Calculations on a sulfur dopant on an oxygen site next to a silver dopant on a zinc site in zinc oxide (charge state +3) with r2SCAN yield a Bader atomic charge at a single O site (distance to defect centre: 2.2 Å) of -1.22 e, a Bader atomic charge at a single O site (distance to defect centre: 2.3 Å) of -1.24 e, a Bader atomic charge at a single O site (distance to defect centre: 2.7 Å) of -1.24 e, a Bader charge of one Zn atom 3.0 Å from the defect center (lower value of the 2 types at that distance) of 1.18 e, a Bader charge on a single Zn atom at 3.0 Å from the defect centre, the higher of 2 distinct values there of 1.24 e and a Bader atomic charge at a single O site (distance to defect centre: 3.1 Å) of -1.25 e.
Calculations on an O atom (bonded to 1 Al at 1.75 Å and 2 In at 2.05 to 2.09 Å; 0.3 Å into the InP from the interface) in a stack of Al2O3/InP(001) stack (In-terminated substrate) with HSE06 ΔSCF (remark: atoms' shifts narrowly missed their lab check; one small model of the interface; includes this model's interface dipole) yield an O 1s binding energy shift relative to the average inside the amorphous Al2O3 of -0.75 eV.
With harmonic transition-state theory on r2SCAN+rVV10//rev-vdW-DF2, we obtain for the decomposition of SiH3Cl* to SiH2Cl* + H* over silicon-terminated tetragonal MoSi2(112) with preadsorbed oxygen (12.1 atoms/nm²) (cell cross-section 1.24 nm^2) (remark: the same calculation in rev-vdW-DF2 missed its lab check on clean surfaces' barriers; the layer has a lower arrangement that the search missed; the surface itself rearranges; may include a further rebuilding of the surface) a log10 of the reactive sticking coefficient at 300 °C, neglecting site blocking by the layer of -11.6.
Calculations on the reaction Ru(C6H6)(chd) → C12H13Ru* + H* (by C-H scission; Ru(C6H6)(chd) = (benzene)(1,3-cyclohexadiene)ruthenium) at a full inhibitor layer of acetylacetone (enol) (bound by Hacac → C5H7O2* + ½ H2; 2.5 per nm²) on bare Ru(0001) (1.57 nm² cell) with r2SCAN+rVV10 (remark: not checked against measurements; the inhibitors move aside, over an unknown barrier) yield a ΔE, separated reactants → adsorbed products of 0.20 eV.